Computed values

Task: estimate the r2SCAN meta-GGA result for Cu at the fcc Al Σ19(331)[1-10] symmetric tilt grain boundary (solute swapped for an Al atom 3.9 Å from the plane of the boundary, one per 0.87 nm² of boundary area) (remark: this method missed its lab check).
Answer: segregation energy from a substitutional site in bulk Al (negative if bound) 0.03 eV